Formula  Space group  Method  Result
Sc4CP2  Pbam  r2SCAN  elastic constant C11 199 GPa; elastic constant C12 65.9 GPa; elastic constant C13 67.8 GPa; elastic constant C22 178 GPa; elastic constant C23 60.5 GPa; elastic constant C33 188 GPa
Ge3TeSe2  P21/m  r²SCAN+rVV10  electric field gradient Vzz at Te -6.82 ×10²¹ V/m²; EFG asymmetry (Te) 0.58
Ge1 Pt2 Si1  Pmc2₁  r2SCAN  Si 3p electron count per atom (filled states) 2.7; occupied Si 3p band center relative to the Fermi level -5.02 eV
Ag1 Hf1 O5 P1  C2/c  r2SCAN  electron effective mass along b 0.43 m0; electron effective mass in a direction tilted 5 degrees from the a axis 0.60 m0; electron mass 5° off the ab-plane normal 0.64 m0